Computed values

Formula & Space group & System & Theory & Remark & Result \\
\hline
diamond cubic elemental silicon & Fd-3m, no. 227 & substitutional Gd impurity (GdSi), charge state +1, off-center Gd, free-carrier scattering neglected, defect concentration 1×10²⁰ cm⁻³ & r2SCAN + T-matrix and Boltzmann transport & this method missed its lab check on dopants that give free carriers & average defect scattering rate of 1 THz phonons from mass contrast alone 0.71 ns⁻¹; average defect scattering rate of 1.5 THz phonons from mass contrast alone 5.6 ns⁻¹; average defect scattering rate of 2 THz phonons from mass contrast alone 42 ns⁻¹; average defect scattering rate of 3 THz phonons from mass contrast alone 260 ns⁻¹; average defect scattering rate of 4 THz phonons from mass contrast alone 82 ns⁻¹; average defect scattering rate of 6 THz phonons from mass contrast alone 69 ns⁻¹ \\
cubic indium(III) phosphide & F-43m, no. 216 & In-site Gd (GdIn), electrically neutral, 1x10^20 defects/cc & PBEsol (partly with r2SCAN force constants) + T-matrix and Boltzmann transport & the same calculation in r2SCAN missed its lab check & average defect scattering rate of 0.5 THz phonons from mass contrast alone 0.0088 ns⁻¹; average defect scattering rate of 1 THz phonons from mass contrast alone 0.26 ns⁻¹; average defect scattering rate of 1.5 THz phonons from mass contrast alone 6.2 ns⁻¹; average defect scattering rate of 2 THz phonons from mass contrast alone 8.8 ns⁻¹; average defect scattering rate of 3 THz phonons from mass contrast alone 0.90 ns⁻¹ \\
beta-gallia & - & O-site H (HO), threefold-coordinated O site with two tetrahedral Ga neighbors, +1 charge state, free-carrier scattering neglected, defect concentration 1×10²⁰ cm⁻³ & r2SCAN + T-matrix and Boltzmann transport & this method missed its lab check on dopants that give free carriers; the longest shear waves are probably too slow & average defect scattering rate of 1 THz phonons from mass contrast alone 0.0033 ns⁻¹ \\
c-indium sesquioxide & - & O-site Se (SeO), electrically neutral, 1x10^20 defects/cc & PBEsol (partly with r2SCAN force constants) + T-matrix and Boltzmann transport & the same calculation in r2SCAN missed its lab check & average defect scattering rate of 0.5 THz phonons from mass contrast alone 0.0052 ns⁻¹; average defect scattering rate of 1 THz phonons from mass contrast alone 0.085 ns⁻¹; average defect scattering rate of 1.5 THz phonons from mass contrast alone 0.47 ns⁻¹; average defect scattering rate of 2 THz phonons from mass contrast alone 1.8 ns⁻¹; average defect scattering rate of 3 THz phonons from mass contrast alone 6.5 ns⁻¹; average defect scattering rate of 4 THz phonons from mass contrast alone 11 ns⁻¹ \\